{"formula": "amorphous form of InGaZnO₄", "case": "Ga atom (bonded to 4 O; 3.64 Å from the defect) at interstitial H (charge -1; as a hydroxyl; nearest metals Zn at 2.2 Å, Ga at 2.2 Å, Ga at 2.6 Å, Zn at 2.8 Å and In at 3.1 Å)", "xc": "DFT-r2SCAN", "remark": "such values missed their lab check; a learned potential made the glass; metals trap two of the electrons, and in HSE06 such forms are almost never as stable as charge +1; includes a lasting rearrangement of the glass", "⁷¹Ga QCC (C_Q) [MHz]": 6.7, "quadrupolar asymmetry parameter ηQ": 0.63}